Compound	Theory	Remark	Result
Pm-3m PdCu3(110) on Pnma TiSi(110)	r2SCAN+rVV10	-	work of interfacial separation 3.57 J/m2; minimum interfacial distance 2.36 Å; contact potential across the interface 0.292 eV
F-43m GaP(110) on P-3m1 SrMg2As2(0001)	r2SCAN+rVV10 with HSE06 band edges	-	VBM of GaP relative to SrMg2As2 -0.0645 eV; CBM of GaP relative to SrMg2As2 0.290 eV
Ge(111) on Ba2HfS4(001)	r2SCAN+rVV10	-	work of interfacial separation 0.738 J/m2; minimum interfacial distance 2.36 Å; interfacial dipole 1.92 eV
interface of GaSb with In0.5625Al0.4375As0.8125Sb0.1875 on a (001) GaSb substrate	HSE06 + SOC	-	CBM of In0.5625Al0.4375As0.8125Sb0.1875 relative to GaSb -0.345 eV; VBM of GaSb relative to In0.5625Al0.4375As0.8125Sb0.1875 0.550 eV; calculated E_g(GaSb) 0.589 eV; calculated E_g(In0.5625Al0.4375As0.8125Sb0.1875) 0.795 eV
WTe2(001) on Hf5Si3(10-11)	r2SCAN+rVV10	-	work of interfacial separation 1.24 J/m2; minimum interfacial distance 2.68 Å; contact potential across the interface 0.986 eV
ScNi2(100) on an InGaO3(10-12) substrate	r2SCAN+rVV10 with HSE06 band edges	this method failed a lab check: a barrier's change between two metals on one substrate	n-type Schottky barrier -0.511 eV; p-type Schottky barrier 3.81 eV
KMgH3(110) grown on NaCl(100), coincidence cell 2	r2SCAN+rVV10 with HSE06 band edges	-	VBM of KMgH3 relative to NaCl 1.90 eV; CBM of KMgH3 relative to NaCl -1.17 eV
CsCl(110) grown on As2S3(010)	r2SCAN+rVV10 with HSE06 band edges	-	VBM of CsCl relative to As2S3 -0.732 eV; CBM of CsCl relative to As2S3 3.15 eV
Na(110) on β-W(100), coincidence cell 3	r2SCAN+rVV10	-	work of interfacial separation 1.82 J/m2; minimum interfacial distance 3.13 Å; contact potential across the interface -2.21 eV
interface of Hg0.1875Zn0.75Cd0.0625Te with InxGa1−xSb (x = 0.3125) on a (110) GaSb substrate	HSE06 + SOC	-	VBM of Hg0.1875Zn0.75Cd0.0625Te relative to In0.3125Ga0.6875Sb -0.625 eV; calculated E_g(Hg0.1875Zn0.75Cd0.0625Te) 1.38 eV; calculated E_g(In0.3125Ga0.6875Sb) 0.406 eV
P63/mmc Hf(0001) on Fm-3m Al(111)	r2SCAN+rVV10	-	work of interfacial separation 3.36 J/m2; minimum interfacial distance 2.72 Å; contact potential across the interface 0.512 eV
Ag2O(110) grown on CuAlSe2(110)	r2SCAN+rVV10 with HSE06 band edges	-	VBM of Ag2O relative to CuAlSe2 0.110 eV; CBM of Ag2O relative to CuAlSe2 -1.17 eV
BaF2(111) grown on YOF(0001)	r2SCAN+rVV10 with HSE06 band edges	-	VBM of BaF2 relative to YOF -2.08 eV; CBM of BaF2 relative to YOF 0.0977 eV
Fd-3m CoAl2O4(111) on Cmcm Ta3N5(110)	r2SCAN+rVV10	-	work of interfacial separation 1.41 J/m2; minimum interfacial distance 1.85 Å; interfacial dipole 0.928 eV
hexagonal Co(10-11) on Hf5Te4(110)	r2SCAN+rVV10	-	work of interfacial separation 2.10 J/m2; minimum interfacial distance 2.45 Å; contact potential across the interface 1.20 eV
Co2Si(101) on hexagonal Si3N4(10-10)	r2SCAN+rVV10	-	minimum interfacial distance 1.83 Å; interfacial dipole -0.299 eV
Ti3AlC(110) on rhombohedral Al2O3(0001)	r2SCAN+rVV10	-	minimum interfacial distance 2.17 Å; interfacial dipole 1.13 eV
Ga(010)/Li3PO4(110) (lithiophosphate type) interface	r2SCAN+rVV10	this method failed a lab check: a work of adhesion's change between two substrates	work of separation (WoS) 0.320 J/m2; work of adhesion (capped at twice the metal surface energy) 0.316 J/m2; equilibrium wetting angle θ_eq 140 deg
AuSn(10-11) on TbAs(100)	r2SCAN+rVV10	-	work of interfacial separation 1.22 J/m2; minimum interfacial distance 2.45 Å; contact potential across the interface 0.654 eV
PtSe2(0001) on La2O2Se(01-11)	r2SCAN+rVV10	this method failed a lab check: work of separation	work of interfacial separation 0.387 J/m2
zircon-type scandium arsenate	DD-RSH-CAM with spin-orbit coupling	-	calculated DD-RSH-CAM direct–fundamental gap difference E_g,dir − E_g 0.00 eV
F-43m ScPtSb(110) on F-43m InAs(110), fit 2	r2SCAN+rVV10 with HSE06 band edges	-	VBM of ScPtSb relative to InAs 1.17 eV; CBM of ScPtSb relative to InAs 1.65 eV
ScPd3(100) on a c-BN(100) substrate	r2SCAN+rVV10 with HSE06 band edges	this method failed a lab check: a barrier's change between two metals on one substrate	n-type Schottky barrier 2.74 eV; p-type Schottky barrier 3.06 eV
P6222 NbGe2(10-11) on P6222 TaGe2(10-11)	r2SCAN+rVV10	-	work of interfacial separation 3.65 J/m2; minimum interfacial distance 2.64 Å; contact potential across the interface 0.269 eV